compound & method & remark & result \\
\hline
CaF$_{2}$(111) (fluorite structure)/CuPd(110) interface & r2SCAN+rVV10 & this method failed a lab check: a work of adhesion's change between two substrates & separation work 0.540 J/m2; work of adhesion (lesser of the work of separation and twice the metal surface energy) 0.539 J/m2; contact angle (CA) 136 degrees \\
cubic NaCl(100) covered by cubic RbF(100) & r2SCAN+rVV10 & - & ideal work of separation (W$_{sep}$) 0.384 J/m2; shortest film–substrate distance 2.65 angstrom; interface dipole potential -1.82 eV \\
P63/mmc Zr2InN(0001) on Fm-3m Cu(110), fit 3 & r2SCAN+rVV10 & - & ideal work of separation (W$_{sep}$) 3.79 J/m2; shortest film–substrate distance 2.49 angstrom; contact potential 0.0372 eV \\
rhombohedral InSe(0001) covered by hexagonal Cr$_{2}$AlC(0001) & r2SCAN+rVV10 & this method failed a lab check: work of separation & ideal work of separation (W$_{sep}$) 1.77 J/m2 \\
P-3m1 HfS2(0001) on P21/m V2O5(001) & r2SCAN+rVV10 & - & ideal work of separation (W$_{sep}$) 0.200 J/m2; shortest film–substrate distance 3.12 angstrom; interface dipole potential -0.739 eV \\
cubic K$_{2}$SnCl$_{6}$(100) covered by cubic Ni$_{3}$Ge(100), fit 2 & r2SCAN+rVV10 & this method failed a lab check: work of separation & ideal work of separation (W$_{sep}$) 0.606 J/m2 \\
B2 TbMg(110) covered by orthorhombic W$_{2}$C(010), fit 2 & r2SCAN+rVV10 & - & ideal work of separation (W$_{sep}$) 3.86 J/m2; shortest film–substrate distance 2.32 angstrom \\
Pnma TiSi(001) on I41/a CaWO4(112) & r2SCAN+rVV10 & this method failed a lab check: work of separation & ideal work of separation (W$_{sep}$) 1.26 J/m2 \\
trigonal BaMg$_{2}$Bi$_{2}$(0001) covered by rhombohedral AlF$_{3}$(0001) & r2SCAN+rVV10 & - & ideal work of separation (W$_{sep}$) 0.949 J/m2; shortest film–substrate distance 1.97 angstrom; interface dipole potential 1.05 eV \\
rhombohedral KPrTe$_{2}$(10$\bar{1}$4) covered by fcc Au(111), fit 3 & r2SCAN+rVV10 & this method failed a lab check: work of separation & ideal work of separation (W$_{sep}$) 0.892 J/m2 \\
cubic BP(110) covered by cubic AlP(110) & r2SCAN+rVV10 & - & ideal work of separation (W$_{sep}$) 1.83 J/m2; shortest film–substrate distance 1.96 angstrom; interface dipole potential -0.872 eV \\
rhombohedral PdCoO$_{2}$(01$\bar{1}$5) covered by cubic VN(100) & r2SCAN+rVV10 & - & ideal work of separation (W$_{sep}$) 2.22 J/m2; shortest film–substrate distance 1.99 angstrom; contact potential -1.94 eV \\
hexagonal Ru(10$\bar{1}$1) covered by monoclinic Pd$_{5}$B$_{2}$(100) & r2SCAN+rVV10 & - & ideal work of separation (W$_{sep}$) 4.22 J/m2; shortest film–substrate distance 2.04 angstrom; contact potential -0.205 eV \\
cubic MgAl$_{2}$O$_{4}$(110) covered by cubic CoAl$_{2}$O$_{4}$(110) & r2SCAN+rVV10 & - & ideal work of separation (W$_{sep}$) 4.81 J/m2; shortest film–substrate distance 1.91 angstrom; interface dipole potential 1.03 eV \\
tetragonal InGaAs$_{2}$(112) [zincblende (110)] covered by perovskite KMgH$_{3}$(110) & r2SCAN+rVV10 & - & ideal work of separation (W$_{sep}$) 0.951 J/m2; shortest film–substrate distance 1.67 angstrom; interface dipole potential -1.38 eV \\
trigonal Si$_{3}$N$_{4}$(10$\bar{1}$0) covered by orthorhombic AlGaN$_{2}$(100) [wurtzite (11-20)] & r2SCAN+rVV10 & - & ideal work of separation (W$_{sep}$) 2.98 J/m2; shortest film–substrate distance 1.78 angstrom; interface dipole potential -2.48 eV \\